Computed values

An antimony substitutional on zinc in Sr-hardystonite (distrontium zinc disilicate) (site fraction 1/4) was studied in r²SCAN+D3(BJ)-ATM, where its net spin moment of the cell equals 1 μB and its largest spin moment on one atom equals 0.188 μB. Within SCAN+rVV10, a lutetium substitutional on calcium in scheelite-type calcium molybdenum oxide in I41/a, #88 (site fraction 1/8) is found to have a net spin moment of the cell of 1.002 μB and a largest spin moment on one atom of 0.347 μB. A neutral nitrogen vacancy defect (site 5 of 5) in ordered Ga0.2Al0.8N in Cm, #8 (50 atoms/cell) was studied in r2SCAN, where its net spin moment of the cell equals 1 μB and its largest spin moment on one atom equals 0.053 μB. A tantalum substitutional on lead in rock salt lead monoselenide in Fm-3m, #225 (site fraction 1/16) was studied in PBEsol (remark: doubtful: the moment doesn't fit the electron count, so bands are partly filled on this k-mesh), where its net spin moment of the cell equals 1.222 μB and its largest spin moment on one atom equals 0.681 μB. The neutral carbon self-interstitial in CuN3C3H4Cl in P-1, #2 (24 atoms/cell) was studied in rVV10, where its net spin moment of the cell equals 2 μB. A neutral Co vacancy in LaCoN3 in P-1 (30-atom cell) was studied in mBEEF (remark: doubtful: the moment doesn't fit the electron count, so bands are partly filled on this k-mesh), where its net spin moment of the cell equals 4.869 μB and its largest spin moment on one atom equals 1.277 μB. Se substituting for In in wolframite-type InVO4 in P2/c (1 in 8) was studied in r2SCAN, where its net spin moment of the cell equals 1 μB and its largest spin moment on one atom equals 0.745 μB. A niobium substitutional on hafnium (site 1 of 2) in ordered Hf0.8Zr0.2S2 in P-3m1, #164 (site fraction 1/12) was studied in r²SCAN+D3(BJ)-ATM, where its net spin moment of the cell equals 1 μB and its largest spin moment on one atom equals 0.602 μB. A tellurium substitutional on bromine (next to 2 K, 3 Rb and 1 Tl) in Rb2KTlBr4 in P2/m, #10 (site fraction 1/16) was studied in LDA, where its net spin moment of the cell equals 1.001 μB and its largest spin moment on one atom equals 0.299 μB. Within r2SCAN, a palladium substitutional on lithium in h-lithium manganese borate (site fraction 1/6) (remark: not the ground state) is found to have a net spin moment of the cell of 29 μB and a largest spin moment on one atom of 4.305 μB. Within BEEF-vdW, a scandium substitutional on tantalum in Ba4Ta2O9 in P63/m, #176 (site fraction 1/4) is found to have a net spin moment of the cell of 2 μB and a largest spin moment on one atom of 0.316 μB. A zinc substitutional on selenium (site 2 of 2) in gamma-gallium monoselenide in R3m, #160 (site fraction 1/14) was studied in PBEsol+D3, where its net spin moment of the cell equals 1.989 μB and its largest spin moment on one atom equals 0.223 μB. Within TM, a cadmium substitutional on silicon in scheelite-type zirconium(IV) silicate (site fraction 1/8) is found to have a net spin moment of the cell of 1.999 μB and a largest spin moment on one atom of 0.202 μB. An antimony substitutional on sulfur in sulfur(VI) oxide in P21/c, #14 (12.5% Sb doping) was studied in r²SCAN-L, where its net spin moment of the cell equals 1 μB and its largest spin moment on one atom equals 0.657 μB. A strontium substitutional on yttrium in Y2C3N6 in R-3c, #167 (site fraction 1/8) was studied in PBEsol, where its net spin moment of the cell equals 1 μB and its largest spin moment on one atom equals 0.042 μB. V substituting for Mo (site 2 of 2) in Y3MoO6 in R-3 (1 in 4) was studied in r2SCAN, where its net spin moment of the cell equals 11 μB and its largest spin moment on one atom equals 1.987 μB. An iron substitutional on tantalum (site 2 of 2) in bismuth orthotantalate in P-1, #2 (12.5% Fe doping) was studied in AM05+U, where its net spin moment of the cell equals 3 μB and its largest spin moment on one atom equals 2.745 μB. A calcium substitutional on sodium in NaNiSO4F in C2/c, #15 (site fraction 1/4) was studied in r²SCAN+rVV10 (remark: not the ground state), where its net spin moment of the cell equals 7 μB and its largest spin moment on one atom equals 1.546 μB. A neutral As vacancy (next to 2 Al and 2 In) in InGa2AlAs4 in Pmm2 (32-atom cell) was studied in LDA (remark: doubtful: the moment doesn't fit the electron count, so bands are partly filled on this k-mesh), where its net spin moment of the cell equals 0.653 μB and its largest spin moment on one atom equals 0.130 μB. A neutral phosphorus-on-indium antisite defect (site 2 of 3) in ordered In0.75Ga0.25P in I212121, #24 (32 atoms/cell) was studied in mTASK (remark: doubtful), where its net spin moment of the cell equals 0.222 μB and its largest spin moment on one atom equals 0.032 μB. A neutral yttrium vacancy defect (6-fold site) in MgY2S4 in Cmc21, #36 (28 atoms/cell) was studied in LDA (remark: doubtful), where its net spin moment of the cell equals 0.001 μB and its largest spin moment on one atom equals 0.001 μB. Within r²SCAN+rVV10, a gallium substitutional on niobium (3-fold site) in hexagonal perovskite Ba5Nb4O15 (site fraction 1/4) is found to have a net spin moment of the cell of 2 μB and a largest spin moment on one atom of 0.555 μB. Mn substituting for Ta (3-fold site) in Ba5Ta4O15 in P-3m1 (1 in 4) was studied in AM05, where its net spin moment of the cell equals 2 μB and its largest spin moment on one atom equals 1.480 μB. Within PBEsol+SOC, a gadolinium substitutional on titanium in rhombohedral barium metatitanate in R3m, #160 (site fraction 1/7) is found to have a net spin moment of the cell of 5.959 μB, a largest spin moment on one atom of 6.673 μB and a largest orbital moment on one atom, in size of 0.013 μB.